First-principles data

Q: What does DFT (r2SCAN) give for an O atom (bonded to 2 In and 1 Zn; 3.20 Å from the defect) at interstitial H (charge +1; as a hydroxyl; nearest metals Zn at 2.2 Å, Zn at 2.4 Å, Zn at 2.4 Å, Zn at 2.5 Å and Zn at 3.2 Å) in amorphous phase of In-Ga-Zn-O with 2:1:3 cation stoichiometry (remark: not checked against measurements; a learned potential made the glass; includes a lasting rearrangement of the glass; without the cell's charged background, about 0.2 eV higher per unit of positive charge; with the core hole its sign may differ)?
A: The initial-state O 1s binding-energy shift (relative to its element's mean in the defect-free film) is -0.07 eV and the initial-state O 1s binding-energy shift (relative to the same atom without the defect) is 0.09 eV.

Q: What does DFT (r2SCAN) give for an O atom (bonded to 3 Ga; 2.63 Å from the defect) at an O vacancy holding one H (charge +1; as H on metal; the missing O was bonded to 3 Ga; nearest metals Ga at 1.8 Å, Ga at 2.1 Å, Ga at 2.9 Å, Ga at 3.1 Å and Ga at 3.7 Å) in amorphous Ga-Zn-O with Ga:Zn = 5:1 (remark: not checked against measurements; a learned potential made the glass; includes a lasting rearrangement of the glass; without the cell's charged background, about 0.2 eV higher per unit of positive charge; with the core hole its sign may differ)?
A: The initial-state O 1s binding-energy shift (relative to its element's mean in the defect-free film) is 0.34 eV and the initial-state O 1s binding-energy shift (relative to the same atom without the defect) is 0.10 eV.

Q: What does DFT (r2SCAN) give for an O atom (bonded to 2 In and 2 Ga; 3.52 Å from the defect) at an O vacancy holding one H (charge -1; as H on metal; the missing O was bonded to 2 In, 1 Ga and 1 Zn; nearest metals Zn at 1.9 Å, In at 2.3 Å, In at 2.3 Å, Ga at 2.5 Å and In at 3.4 Å) in amorphous phase of In-Ga-Zn-O with 1:2:1 cation stoichiometry (remark: not checked against measurements; a learned potential made the glass; it may ionize in a larger cell; metals trap two of the electrons, and in HSE06 such forms are almost never as stable as charge +1; without the cell's charged background, about 0.2 eV higher per unit of positive charge; with the core hole its sign may differ)?
A: The initial-state O 1s binding-energy shift (relative to its element's mean in the defect-free film) is 0.01 eV and the initial-state O 1s binding-energy shift (relative to the same atom without the defect) is -0.11 eV.

Q: What does DFT (r2SCAN) give for an O atom (bonded to 3 Ga; 3.14 Å from the defect) at interstitial H (charge -1; as H on metal; nearest metals Ga at 1.6 Å, Ga at 2.3 Å, Ga at 2.4 Å, Ga at 2.8 Å and Ga at 3.0 Å) in amorphous In-Ga oxide (In:Ga = 1:5) (remark: not checked against measurements; a learned potential made the glass; usually not the lowest form at this charge; without the cell's charged background, about 0.2 eV higher per unit of positive charge; with the core hole its sign may differ)?
A: The initial-state O 1s binding-energy shift (relative to its element's mean in the defect-free film) is -0.65 eV and the initial-state O 1s binding-energy shift (relative to the same atom without the defect) is 0.02 eV.

Q: What does DFT (r2SCAN) give for an O atom (bonded to 3 In and 1 Zn; 3.53 Å from the defect) at an O vacancy with one H 2.7 Å away (charge -1; as H on metal; the missing O was bonded to 1 In, 1 Ga and 1 Zn; the metals nearest to the vacant site are Ga at 1.6 Å, Zn at 1.7 Å, In at 2.3 Å, Zn at 3.2 Å and Zn at 3.7 Å) in amorphous In-Ga-Zn oxide (In:Ga:Zn = 5:1:6) (remark: not checked against measurements; a learned potential made the glass; it may ionize in a larger cell; metals trap two of the electrons, and in HSE06 such forms are almost never as stable as charge +1; without the cell's charged background, about 0.2 eV higher per unit of positive charge; with the core hole its sign may differ)?
A: The initial-state O 1s binding-energy shift (relative to its element's mean in the defect-free film) is -0.39 eV and the initial-state O 1s binding-energy shift (relative to the same atom without the defect) is -0.09 eV.

Q: What does DFT (r2SCAN) give for an O atom (of a hydroxyl; neighbours Zn at 1.96 Å (which has 4 O), Zn at 1.97 Å (4 O), In at 2.46 Å (5 O); H at 0.973 Å; 0.97 Å from the defect) at interstitial H (charge -1; as a hydroxyl; nearest metals Zn at 2.3 Å, Zn at 2.4 Å, Zn at 2.7 Å, In at 2.7 Å and In at 3.0 Å) in amorphous In-Zn-O with In:Zn = 2:1 (remark: not checked against measurements; a learned potential made the glass; it may ionize in a larger cell; metals trap two of the electrons, and in HSE06 such forms are almost never as stable as charge +1; without the cell's charged background, about 0.2 eV higher per unit of positive charge; with the core hole its sign may differ)?
A: The initial-state O 1s binding-energy shift (relative to its element's mean in the defect-free film) is 1.09 eV and the initial-state O 1s binding-energy shift (relative to the same atom without the defect) is 1.19 eV.

Q: What does DFT (r2SCAN) give for an O atom (bonded to 3 Ga and 1 Zn; 3.37 Å from the defect) at interstitial H (charge -1; as a hydroxyl; nearest metals Ga at 2.4 Å, Ga at 2.4 Å, Ga at 2.7 Å, Zn at 2.8 Å and Ga at 3.1 Å) in amorphous Ga-Zn-O with Ga:Zn = 2:1 (remark: not checked against measurements; a learned potential made the glass; metals trap two of the electrons; includes a lasting rearrangement of the glass; without the cell's charged background, about 0.2 eV higher per unit of positive charge; with the core hole its sign may differ)?
A: The initial-state O 1s binding-energy shift (relative to its element's mean in the defect-free film) is 0.60 eV and the initial-state O 1s binding-energy shift (relative to the same atom without the defect) is 0.28 eV.

Task: estimate the DFT (r2SCAN) result for an O atom (bonded to 3 In; to 4 In without the defect; 2.97 Å from the defect) at interstitial H (charge -1; as a hydroxyl; nearest metals In at 2.7 Å, In at 2.7 Å, In at 2.9 Å, In at 3.3 Å and In at 3.3 Å) in amorphous In-Zn-O with In:Zn = 5:1 (remark: not checked against measurements; a learned potential made the glass; metals trap two of the electrons, and in HSE06 such forms are almost never as stable as charge +1; includes a lasting rearrangement of the glass; without the cell's charged background, about 0.2 eV higher per unit of positive charge; with the core hole its sign may differ).
Answer: initial-state O 1s binding-energy shift (relative to its element's mean in the defect-free film) -0.28 eV and initial-state O 1s binding-energy shift (relative to the same atom without the defect) 0.02 eV

Q: What does DFT (r2SCAN) give for an O atom (bonded to 2 In and 1 Zn; 2.57 Å from the defect) at interstitial H (charge -1; as H on metal; nearest metals Zn at 1.7 Å, In at 1.9 Å, Zn at 2.2 Å, In at 2.5 Å and Zn at 2.9 Å) in amorphous In-Zn-O with In:Zn = 1:3 (remark: not checked against measurements; a learned potential made the glass; usually not the lowest form at this charge; without the cell's charged background, about 0.2 eV higher per unit of positive charge; with the core hole its sign may differ)?
A: The initial-state O 1s binding-energy shift (relative to its element's mean in the defect-free film) is -0.13 eV and the initial-state O 1s binding-energy shift (relative to the same atom without the defect) is -0.16 eV.

Task: estimate the DFT (r2SCAN) result for an O atom (bonded to 2 In and 2 Zn; 3.40 Å from the defect) at interstitial H (charge -1; as H on metal; nearest metals In at 1.8 Å, Ga at 2.2 Å, Ga at 2.5 Å, Ga at 2.7 Å and In at 2.8 Å) in amorphous phase of In-Ga-Zn-O with 1:4:1 cation stoichiometry (remark: not checked against measurements; a learned potential made the glass; usually not the lowest form at this charge; includes a lasting rearrangement of the glass; without the cell's charged background, about 0.2 eV higher per unit of positive charge; with the core hole its sign may differ).
Answer: initial-state O 1s binding-energy shift (relative to its element's mean in the defect-free film) -0.15 eV and initial-state O 1s binding-energy shift (relative to the same atom without the defect) -0.34 eV

Task: estimate the DFT (r2SCAN) result for an O atom (bonded to 2 Ga and 1 Zn; 2.90 Å from the defect) at interstitial H (charge -1; as H on metal; nearest metals Ga at 1.6 Å, Ga at 2.5 Å, Zn at 2.7 Å, Ga at 2.8 Å and Zn at 3.0 Å) in amorphous Ga-Zn-O with Ga:Zn = 1:1 (remark: not checked against measurements; a learned potential made the glass; usually not the lowest form at this charge; includes a lasting rearrangement of the glass; without the cell's charged background, about 0.2 eV higher per unit of positive charge; with the core hole its sign may differ).
Answer: initial-state O 1s binding-energy shift (relative to its element's mean in the defect-free film) -0.18 eV and initial-state O 1s binding-energy shift (relative to the same atom without the defect) 0.07 eV

Q: What does DFT (r2SCAN) give for an O atom (bonded to 2 In, 1 Ga and 1 Zn; 3.45 Å from the defect) at interstitial H (charge -1; as H on metal; nearest metals In at 1.8 Å, In at 2.1 Å, Ga at 2.7 Å, Ga at 2.8 Å and In at 3.2 Å) in amorphous phase of In-Ga-Zn-O with 2:3:1 cation stoichiometry (remark: not checked against measurements; a learned potential made the glass; the structure isn't a minimum in HSE06; usually not the lowest form at this charge; includes a lasting rearrangement of the glass; without the cell's charged background, about 0.2 eV higher per unit of positive charge; with the core hole its sign may differ)?
A: The initial-state O 1s binding-energy shift (relative to its element's mean in the defect-free film) is 0.04 eV and the initial-state O 1s binding-energy shift (relative to the same atom without the defect) is 0.14 eV.

Task: estimate the DFT (r2SCAN) result for an O atom (bonded to 2 In and 1 Ga; to 4 In without the defect; 2.20 Å from the defect) at interstitial H (charge -1; as a hydroxyl; nearest metals In at 2.5 Å, Ga at 2.7 Å, In at 2.8 Å, In at 2.8 Å and Ga at 2.9 Å) in amorphous In-Ga oxide (In:Ga = 2:1) (remark: not checked against measurements; a learned potential made the glass; it may ionize in a larger cell; metals trap two of the electrons, and in HSE06 such forms are almost never as stable as charge +1; includes a lasting rearrangement of the glass; without the cell's charged background, about 0.2 eV higher per unit of positive charge; with the core hole its sign may differ).
Answer: initial-state O 1s binding-energy shift (relative to its element's mean in the defect-free film) -0.23 eV and initial-state O 1s binding-energy shift (relative to the same atom without the defect) -0.42 eV

Q: What does DFT (r2SCAN) give for an O atom (of a hydroxyl; neighbours Ga at 1.92 Å (which has 4 O), Ga at 2.13 Å (5 O), In at 2.42 Å (6 O); H at 0.991 Å; 0.99 Å from the defect) at interstitial H (charge -1; as a hydroxyl; nearest metals Ga at 2.4 Å, Ga at 2.5 Å, Ga at 2.6 Å, Ga at 2.6 Å and In at 2.8 Å) in amorphous In-Ga oxide (In:Ga = 1:2) (remark: not checked against measurements; a learned potential made the glass; metals trap two of the electrons, and in HSE06 such forms are almost never as stable as charge +1; includes a lasting rearrangement of the glass; without the cell's charged background, about 0.2 eV higher per unit of positive charge; with the core hole its sign may differ)?
A: The initial-state O 1s binding-energy shift (relative to its element's mean in the defect-free film) is -0.10 eV and the initial-state O 1s binding-energy shift (relative to the same atom without the defect) is 0.10 eV.

Q: What does DFT (r2SCAN) give for an O atom (neighbours Zn at 1.91 Å (which has 4 O), Zn at 2.00 Å (5 O), In at 2.11 Å (6 O), Zn at 2.40 Å (5 O)) in amorphous In-Zn-O with In:Zn = 1:2 (defect-free quenched configuration #3) (remark: not checked against measurements; a learned potential made the glass)?
A: The initial-state O 1s binding-energy shift (relative to its element's mean in the defect-free film) is -0.85 eV.

Q: What does DFT (r2SCAN) give for an O atom (bonded to 3 In; 3.84 Å from the defect) at interstitial H (charge -1; as a hydroxyl; nearest metals In at 2.4 Å, Ga at 2.5 Å, In at 2.8 Å, In at 2.8 Å and In at 3.2 Å) in amorphous phase of In-Ga-Zn-O with 2:1:1 cation stoichiometry (remark: not checked against measurements; a learned potential made the glass; it may ionize in a larger cell; metals trap two of the electrons, and in HSE06 such forms are almost never as stable as charge +1; includes a lasting rearrangement of the glass; without the cell's charged background, about 0.2 eV higher per unit of positive charge; with the core hole its sign may differ)?
A: The initial-state O 1s binding-energy shift (relative to its element's mean in the defect-free film) is -0.06 eV and the initial-state O 1s binding-energy shift (relative to the same atom without the defect) is 0.04 eV.

Q: What does DFT (r2SCAN) give for an O atom (bonded to 2 In and 2 Zn; 3.89 Å from the defect) at interstitial H (charge -1; as a hydroxyl; nearest metals In at 2.5 Å, In at 2.7 Å, In at 2.8 Å, In at 2.8 Å and In at 3.1 Å) in amorphous In-Zn oxide (In:Zn = 1:1) (remark: not checked against measurements; a learned potential made the glass; it may ionize in a larger cell; metals trap two of the electrons, and in HSE06 such forms are almost never as stable as charge +1; without the cell's charged background, about 0.2 eV higher per unit of positive charge; with the core hole its sign may differ)?
A: The initial-state O 1s binding-energy shift (relative to its element's mean in the defect-free film) is 0.03 eV and the initial-state O 1s binding-energy shift (relative to the same atom without the defect) is 0.08 eV.

Q: What does DFT (r2SCAN) give for an O atom (bonded to 4 In; 3.28 Å from the defect) at an O vacancy holding one H (charge +1; as H on metal; the missing O was bonded to 4 In; nearest metals In at 2.1 Å, In at 2.2 Å, In at 2.3 Å, In at 2.8 Å and In at 3.8 Å) in amorphous phase of In-Ga-Zn-O with 4:1:1 cation stoichiometry (remark: not checked against measurements; a learned potential made the glass; without the cell's charged background, about 0.2 eV higher per unit of positive charge; with the core hole its sign may differ)?
A: The initial-state O 1s binding-energy shift (relative to its element's mean in the defect-free film) is 0.28 eV and the initial-state O 1s binding-energy shift (relative to the same atom without the defect) is 0.22 eV.

Q: What does DFT (r2SCAN) give for an O atom (bonded to 1 In, 1 Ga and 1 Zn; 2.93 Å from the defect) at an O vacancy with one H 4.4 Å away (charge -1; as H on metal; the missing O was bonded to 3 In; the metals nearest to the vacant site are In at 1.5 Å, In at 2.2 Å, Ga at 2.5 Å, In at 2.7 Å and In at 3.5 Å) in amorphous In-Ga-Zn oxide (In:Ga:Zn = 3:1:2) (remark: not checked against measurements; a learned potential made the glass; it may ionize in a larger cell; metals trap two of the electrons, and in HSE06 such forms are almost never as stable as charge +1; includes a lasting rearrangement of the glass; without the cell's charged background, about 0.2 eV higher per unit of positive charge; with the core hole its sign may differ)?
A: The initial-state O 1s binding-energy shift (relative to its element's mean in the defect-free film) is -0.14 eV and the initial-state O 1s binding-energy shift (relative to the same atom without the defect) is 0.20 eV.

Task: estimate the DFT (r2SCAN) result for an O atom (bonded to 3 In and 1 Ga; 3.55 Å from the defect) at interstitial H (charge +1; as a hydroxyl; nearest metals Zn at 2.3 Å, In at 2.6 Å, In at 2.6 Å, In at 2.6 Å and In at 3.0 Å) in amorphous In-Ga-Zn oxide (In:Ga:Zn = 3:1:1) (remark: not checked against measurements; a learned potential made the glass; the structure isn't a minimum in HSE06; includes a lasting rearrangement of the glass; without the cell's charged background, about 0.2 eV higher per unit of positive charge; with the core hole its sign may differ).
Answer: initial-state O 1s binding-energy shift (relative to its element's mean in the defect-free film) 0.72 eV and initial-state O 1s binding-energy shift (relative to the same atom without the defect) 0.22 eV

Task: estimate the DFT (r2SCAN) result for an O atom (bonded to 1 Ga and 3 Zn; 2.47 Å from the defect) at an O vacancy with one H 4.2 Å away (charge -1; as H on metal; the missing O was bonded to 1 Ga and 3 Zn; the metals nearest to the vacant site are Zn at 1.4 Å, Zn at 1.4 Å, Zn at 1.6 Å, Zn at 3.4 Å and Zn at 3.4 Å) in amorphous phase of In-Ga-Zn-O with 1:3:6 cation stoichiometry (remark: not checked against measurements; a learned potential made the glass; metals trap two of the electrons, and in HSE06 such forms are almost never as stable as charge +1; without the cell's charged background, about 0.2 eV higher per unit of positive charge; with the core hole its sign may differ).
Answer: initial-state O 1s binding-energy shift (relative to its element's mean in the defect-free film) -0.21 eV and initial-state O 1s binding-energy shift (relative to the same atom without the defect) -0.35 eV

Q: What does DFT (r2SCAN) give for an O atom (bonded to 2 In and 2 Zn; 2.32 Å from the defect) at interstitial H (charge -1; as a hydroxyl; nearest metals Zn at 2.3 Å, Zn at 2.3 Å, Zn at 2.6 Å, In at 2.6 Å and In at 2.6 Å) in amorphous In-Zn-O with In:Zn = 1:5 (remark: not checked against measurements; a learned potential made the glass; metals trap two of the electrons, and in HSE06 such forms are almost never as stable as charge +1; without the cell's charged background, about 0.2 eV higher per unit of positive charge; with the core hole its sign may differ)?
A: The initial-state O 1s binding-energy shift (relative to its element's mean in the defect-free film) is -0.20 eV and the initial-state O 1s binding-energy shift (relative to the same atom without the defect) is -0.01 eV.

Task: estimate the DFT (r2SCAN) result for an O atom (of a hydroxyl; neighbours Ga at 1.86 Å (which has 4 O), Ga at 1.95 Å (5 O); H at 1.009 Å; 1.01 Å from the defect) at an O vacancy holding two H (charge +2; as one H on metal and a hydroxyl; the missing O was bonded to 3 Ga; nearest metals Ga at 1.7 Å, Ga at 2.1 Å, Ga at 2.9 Å, Ga at 3.3 Å and Ga at 3.4 Å) in amorphous-phase Ga₂O₃ (remark: not checked against measurements; a learned potential made the glass; without the cell's charged background, about 0.2 eV higher per unit of positive charge; with the core hole its sign may differ).
Answer: initial-state O 1s binding-energy shift (relative to its element's mean in the defect-free film) 0.97 eV and initial-state O 1s binding-energy shift (relative to the same atom without the defect) 2.06 eV

Q: What does DFT (r2SCAN) give for an O atom (bonded to 2 In and 1 Zn; 3.59 Å from the defect) at interstitial H (charge -1; as H on metal; nearest metals Zn at 1.7 Å, Zn at 1.8 Å, In at 3.0 Å, Ga at 3.0 Å and In at 3.2 Å) in amorphous In-Ga-Zn oxide (In:Ga:Zn = 2:1:2) (remark: not checked against measurements; a learned potential made the glass; usually not the lowest form at this charge; without the cell's charged background, about 0.2 eV higher per unit of positive charge; with the core hole its sign may differ)?
A: The initial-state O 1s binding-energy shift (relative to its element's mean in the defect-free film) is -0.71 eV and the initial-state O 1s binding-energy shift (relative to the same atom without the defect) is -0.04 eV.